Compound & Symmetry & Method & Vzz at the Au nucleus [×10²¹ V/m²] & Au-site field-gradient asymmetry parameter & Magnitude of the Au quadrupole coupling constant [MHz] & Maximum gold nuclear quadrupole resonance (NQR) frequency [MHz] \\
\hline
Mg8Au2Ga3 & Cmmm & r2SCAN & 6.55 & 0.34 & 86.7 & 44.2 \\